First-principles data

HSE06 ΔSCF on r2SCAN+rVV10 geometries gives a C atom (bonded to 2 H, O and C) of intact adsorbed EtOH on bare GaN(10-10) (coverage 1.01 per nm²) (remark: not checked against measurements; at best metastable, as a reacted form is lower) a core-level C 1s binding-energy shift (relative to C bonded to 2 H, O and C in gaseous EtOH) of -0.74 eV.